First-principles data

crystal  system  functional  remark  magnetisation integrated within the Br's atomic spheres at t = 119.8 fs [μ_B]  magnetisation integrated within the Br's atomic spheres at t = 142.3 fs [μ_B]  magnetisation integrated within the Br's atomic spheres at t = 164.8 fs [μ_B]
HBr-modified a-HfO2 (7.5 HBr per nm² added to the bare surface)  recoil ejection of Br from the surface, kick along the outward normal to the Br atom, which has no covalent bonds to the surface and lies 2.23 Å below the highest atom, 1.19 nm² cell at 0 K, one trajectory after a recoil of 5.44 eV  r2SCAN molecular dynamics  a learned potential made the glass  0.00  0.00  0.00